Computed values

SnTi₂S₄Te₂ (space group Cm) by LDA => D(E) averaged from about 0.2 eV below to about 0.2 eV above EF 0.294 states/eV per atom